Simulation summary

Compound  Symmetry  Case  Method  Remark  Result
SnSiC2  P3m1  P3m1 order with 38% unlike pairs  PET-OMAD-S+D3(BJ) (machine-learned potential)  -  mean atomic volume 13 Å3/atom
Zr7Nb2  P-6m2  -  optB86b-vdW  doubtful: it includes the strain energy of another functional's geometry  ΔH<sub>f</sub> 0.1 eV atom⁻¹
Sn<sub>2</sub>SSe<sub>3</sub>  -  2D form  DFT-r2SCAN  doubtful  m<sub>e</sub>* 0.33 m₀
SnTi<sub>2</sub>Ba<sub>3</sub>O<sub>9</sub>  Cmm2  -1.2% uniaxial strain along [010]  DFT-r2SCAN  -  d<sub>max</sub> from O to its first coordination shell 2.079 angstrom; average transverse strain 0.347 %
Mg2CuPAs  P3m1  -  PET-OMAD-S (machine-learned potential)  -  ΔH<sub>f</sub> -0.4 eV atom⁻¹
ZnMgO<sub>2</sub>  P-3m1  -  WC  -  m<sub>e</sub>* 0.30 m₀
Ni7Si4  P-6m2  -  rSCAN  -  ΔH<sub>f</sub> -0.4 eV atom⁻¹
CaNi2SbBi  P4/nmm  -  DFT-PBE  -  a-axis lattice constant 4.543 angstrom; length of lattice vector c 10.29 angstrom